Calculated properties

According to r2SCAN, Sr4NiPtCu2P4 [Imm2] has a mean distance from Pt to its 3 nearest neighbours of 2.415 Å.